DFT results

MgLa₂SiO₆ in I4/m, -1.2% isotropic strain within the (001) plane by DFT-HSE06 → volume per atom 11 Å^3/atom
BeZn₄Se₃Te₂ in Imm2 by DFT (LDA) → ΔHf -0.5 eV per atom